RPBE//r2SCAN+rVV10 predicts that the reaction N(surface) + 3/2 F2(g) → 3 F(surface) + 1/2 N2(g) on AlN(0001), with three F for every four top Al atoms, after replacing 2.0 N per nm² by 3 F each (1.00 nm² cell) (remark: not checked against measurements; a rebuilt layer, which a real surface needn't reach; the polar slab has an unscreened field) has an avg. reaction energy, zero to current coverage of -10.82 eV.
rev-vdW-DF2 gives the band of the Ge-O stretch of O bonded to Ge and Mo (one mode per cell) at the reacting site after the step MoO2Cl* → MoO2* + Cl* (earlier: MoO2Cl2 dissociates at its bond to Cl) on bare Ge(100), with buckled dimers (p(2×2)) (1.3 nm² cell) (remark: the product may have lower forms) a harmonic normal-mode frequency of 450 cm⁻¹.
r²SCAN predicts that cleavage fracture on a (0001) plane decorated with Zn_Ru substitutional defects in Ru (P6$_3$/mmc, No. 194) (Γ_Zn = 3.95 nm⁻² (1 per 4 primitive 2D cells), cell charge q = 0, cleaved between atomic planes spaced by 2.13 Å) (remark: r2SCAN probably overstates the clean faces' magnetism) has a tensile stress across the cleavage plane when rigidly opened by 2.2 Å of 6.71 GPa.
r2SCAN on r2SCAN+rVV10 geometries gives reacted Cl2 (split into 2 × Cl (on Cu)) on adsorbate-free Cu(100) (adsorbate coverage of 0.99 per nm²) (remark: other products may be lower) a WF after adsorption of 4.72 eV.
r2SCAN+rVV10 gives calcium and niobium co-doped HfO$_2$, monoclinic P21/c polymorph, 6.25% and 12.5% of cation sites respectively (fully relaxed Hf$_{26}$Nb$_4$Ca$_2$O$_{64}$ supercell, one special quasi-random structure) (remark: not checked against measurements) an energy relative to the polar o-phase (Pca2_1) of -59.8 meV per formula unit.
r2SCAN ΔSCF on r2SCAN+rVV10 geometries predicts that a surface O atom (bonded to H and Zn, and to Zr of the adsorbate; accepting an H bond from O; 0.1 Å above the adsorbate-free surface's top heavy atom) beside the adsorbed product of the step O-H* + Zr(NMe2)4 → O-Zr(NMe2)3* + HNMe2 on hydroxylated w-ZnO(10$\bar{1}$0), 3.0 OH_t + 3.0 OH_b + 3.0 H$_2$O per nm² (adsorbate coverage of 0.75 per nm²) (remark: its lab check passed, but had no case like this; the product may have lower forms) has an O 1s binding energy (referenced to the vacuum level of the adsorbate-free surface, calibrated to one measured line) of 536.49 eV, an O 1s core-level shift with respect to the substrate line of 1.53 eV, an O 1s core-level shift excluding final-state screening, relative to the same line of the substrate of 0.45 eV and an O 1s final-state shift vs. the substrate line of 1.08 eV.
RPBE on r2SCAN+rVV10 geometries gives a shorted capacitor of polar (Pca21) Hf0.5Zr0.5O2 (001) between RuAl(110) electrodes (8 cation planes thick, ordered alloy, CsCl-type RuAl strained to fit the film, abrupt single-domain model, polarization counted from cubic fluorite, with 1/2 O removed and 1/2 F added for each outermost cation at its top interface) (remark: not checked against measurements; such voltages were far off in lab checks, mostly with the wrong sign) a V$_{bi}$ at D = 0 (top electron barrier minus bottom) of 0.17 V.
binary-encounter-Bethe (BEB) theory on G0W0 levels//ωB97X-D3(BJ) gives gaseous VF4 (name: vanadium tetrafluoride) (remark: not checked against measurements; a structure keeps a stray imaginary mode) a peak electron-impact TICS of 7.86 Å² and an electron energy at the ionization cross section maximum of 120 eV.
r²SCAN predicts that Mn_In substitutional defect at a 90° Shockley partial with In core in InP (F$\bar{4}$3m, No. 216) (Burgers vector 1/6⟨112⟩, line along ⟨110⟩, glide plane (111), core structure: glide set, with the double-period reconstruction, one defect per 16.7 Å of line) (remark: this method missed its lab check in Si; includes the potential of a charged line, which depends on the cell) has a defect–dislocation interaction energy, attraction counted as positive, Fermi energy 0.54 eV above the valence band edge of 0.54 eV and a defect–dislocation interaction energy, attraction counted as positive, Fermi energy 1.03 eV above the valence band edge of -0.24 eV.
RPBE on r2SCAN geometries gives vacancy-mediated germanium diffusion in Al$_3$Ni$_2$ (P$\bar{3}$m1, No. 164) (starting from Ge_Ni + V_Ni, lowest-energy pair with Ge moved to the Al site) (remark: the same calculation in r2SCAN missed its lab check; an upper bound) an activation energy for diffusion with a frozen-in vacancy concentration of 2.29 eV.
GGA-PBEsol gives a supported Ni_3 cluster on θ-TaN(0001) terminated by a complete NH layer at the next N positions (most stable structure located, not reacted with the substrate) (remark: the same calculation in r2SCAN+rVV10 missed its lab check; rests on an intact structure that is metastable against reacting with the surface; an idealized termination) an energy gain per atom on clustering of isolated adatoms (positive if clustering is favourable) of 0.57 eV, an energy per atom above the bulk-metal reference of 1.61 eV and an E$_{bind}$ per atom, free-atom reference (positive = stable) of 3.85 eV.
RPBE + harmonic transition-state theory on rescaled rev-vdW-DF2 geometries and vibrations gives inward diffusion of N at the Si/Ti-terminated TiSi(210) surface (axes b < c < a, the most weakly bound atom of an adsorbed layer of 10.3 N atoms/nm² (10 per cell), with the others left on the surface, from its most stable site up to 2.15 Å deep to that 2.15 to 4.3 Å deep) (remark: not checked against measurements; the layer reconstructs the surface, and other reconstructions may be lower) a decimal logarithm of the rate constant k in reciprocal seconds at 200 °C of -6.4, a decimal logarithm of the rate constant k in reciprocal seconds at 300 °C of -3.0 and a decimal logarithm of the rate constant k in reciprocal seconds at 400 °C of -0.6.
HSE06 on r2SCAN geometries predicts that a lattice O atom given an initial recoil energy in ZnGaInO$_4$ (layered, Ga/Zn-ordered structure, axes b < a < c, bonded to 3 In and 1 Zn, 182-atom cell at 0 K, kicked along [-0.74 1 -0.52], 51° from pointing at a bonded neighbour, on a line that passes 0.7 Å from the Ga atom 3.8 Å ahead, one trajectory after a recoil of 17.2 eV) (remark: not checked against measurements; may depend on the k-points and the cell's size) has a stored energy of the relaxed damage of 6.18 eV.
harmonic transition-state theory on optB88-vdW//rev-vdW-DF2 gives the reaction Rh(acac)(CO)2* + H* → Rh(CO)2* + Hacac* on Rh(111) (Hacac: acetylacetone (enol), acac: acetylacetonate) (remark: the same calculation in rev-vdW-DF2 missed its lab check on barriers; a ligand is bound by another atom than usual; the saddle is only one stage's, and another may be higher; DFT didn't follow the whole path) a log₁₀(k_−1/s⁻¹), reverse step, per site with θ = 1 for each reacting adsorbate, T = 300 °C of 6.9.
r²SCAN gives ZnTe:As (F-43m, [As] = 1.1×10²¹ cm⁻³, 6.25% of the Te sublattice) (periodically repeated neutral impurity, at the pure host's r2SCAN+rVV10 lattice constants, SOC not included) (remark: the same calculation in HSE06 missed its lab check) a shift of the absorption onset to higher energy on adding as many holes to the rigid bands of the undoped host of 0.454 eV, an optical effective mass m*$_{opt}$ (undoped host, rigid bands, same hole concentration) of 0.543 m_e and a ħω_p (unscreened, undoped host in the RBA, equal hole density) of 1.68 eV.
r²SCAN gives the Ti_Mo-B_i pair in Mo (Im$\bar{3}$m, No. 229) (108-atom host supercell) (remark: not checked against measurements; the interaction reaches far, so further shells and periodic images may matter; only an order of magnitude, with no vibrational entropy) a base-10 logarithm of the mass-action constant for pair formation at 100 °C (dilute solution, concentrations per host atom) of 2.2 and a base-10 logarithm of the mass-action constant for pair formation at 400 °C (dilute solution, concentrations per host atom) of 1.7.
LAK on r2SCAN geometries gives a Ga atom (bonded to 5 O; 3.57 Å from the defect) at an O vacancy holding one H (charge +1; as H on metal; the missing O was bonded to 3 Ga; nearest metals Ga at 1.6 Å, Ga at 2.8 Å, Ga at 3.0 Å, Ga at 3.1 Å and Ga at 3.3 Å) in am-Ga$_2$O$_3$ (remark: such values missed their lab check; a learned potential made the glass) a gallium-71 quadrupolar coupling C_Q of 10.9 MHz.
PBEsol on HSE06 geometries predicts that a defect pair of silicon incorporated on the boron sublattice and a vacant nitrogen site in c-BN (charge 0, spin 1, about C3v symmetry, nucleus: N with 4 B at 1.54 to 1.57 Å, 2.8 Å from the atom with the most spin, mean of 6 alike) (remark: the sign means little, as η is near 1) has a ¹⁴N NQCC of 0.20 MHz.
LAK on r2SCAN geometries predicts that a Ga atom (neighbours O at 1.82, 1.90, 1.95 and 1.99 Å; nearest metal Ga at 2.90 Å; 2.13 Å from the defect) at an O vacancy holding one H (charge 0; as H on metal; the missing O was bonded to 3 Ga; nearest metals Ga at 1.8 Å, Ga at 2.1 Å, Ga at 2.1 Å, In at 3.2 Å and Ga at 3.4 Å) in amorphous InGaO_x (In/Ga = 1/5) (remark: a learned potential made the glass; it may ionize in a larger cell; this form is never the stable one in HSE06) has a s-like net spin within the atom's PAW radius of 0.025 electrons, an on-site p spin magnetisation within the PAW radius of 0.022 electrons and a d-orbital spin population in the atom's PAW sphere of 0.009 electrons.
r2SCAN on r2SCAN+rVV10 geometries gives an N atom (in C8H26N4Zr; bonded to 2 C and Zr; one of 2 alike) of reacted Zr(NMe2)4 (turned into C8H26N4Zr (with H2 from the slab, on O)) on hydroxylated monoclinic HfO2(-111), with 2.3 terminal OH, 2.3 bridging OH and 2.3 H2O per nm² (coverage 0.76 per nm²) (remark: other products may be lower) a net Bader charge of the nitrogen atom in the ground state of -1.29 e, a Bader charge of N with the core hole (hole charge included) of -1.21 e and an adsorbate Bader electron gain in the core-hole state (overstates charge transfer) of 0.14.
r²SCAN predicts that a Zn atom (bonded to 4 O; 3.31 Å from the defect) at an O vacancy (charge +2; the missing O was bonded to 2 In and 2 Zn; nearest metals Zn at 1.7 Å, In at 2.2 Å, In at 2.3 Å, Zn at 2.9 Å and Zn at 3.2 Å) in amorphous InZnO_x (In/Zn = 1/2) (remark: such values missed their lab check; a learned potential made the glass) has a QCC C_Q for Zn-67 of 25.3 MHz and an asymmetry η$_Q$ of the quadrupole coupling tensor of 0.26.
r2SCAN+rVV10 gives the ligand transfer F* + SiCl3(CH3) → Cl* + SiFCl2(CH3), which hands Cl to a top Ga atom (originally bonded to 5 F) on GaF3(01-12) at its fivefold site (2.01 nm² cell) a transition-state Bader charge of the reacting Ga atom of 2.17 e, a transition-state Bader charge of the reacting F atom of -0.78 e, a transition-state Bader charge of the reacting Si atom of 2.94 e and a transition-state Bader charge of the reacting Cl atom of -0.65 e.
r2SCAN on HSE06 geometries gives sulfur incorporated on the carbon sublattice in 4H-SiC (4H polytype, charge +1, spin 1/2, on the hexagonal site of C, about Cs symmetry, nucleus: Si with 3 C at 1.84 Å and 1 S at 2.31 Å, with the most spin) a Voronoi spin population of the atom of 0.240 electrons.
HSE06 on r2SCAN geometries gives InGaZnO4 (R3m) with Sb on 11.1% of the Ga sites (1.4×10²¹ cm⁻³) (crystal with Ga and Zn in separate layers, periodic array of neutral dopants, at the undoped r2SCAN lattice, site symmetry m, no spin-orbit coupling) (remark: not checked against measurements; another form is close in energy, and other methods may prefer it; one dopant per cell can't show mixed charge states) a ratio of free-carrier concentration in the host bands to dopant concentration of 0.00.